Simulation summary

Compound	Symmetry	Functional	ΔE_f [eV atom⁻¹]
monoclinic Hf3NbC2N2	Cm	PET-MAD-S 1.6 (machine-learned potential)	-1.45
monoclinic Pr8Mn5C12	C2/m	DFT-PBE	-0.05
Zr3TiO6Te2	Pm	DFT-PBE	-2.53
tetragonal WCo2	I4/mmm	DFT-PBEsol	0.12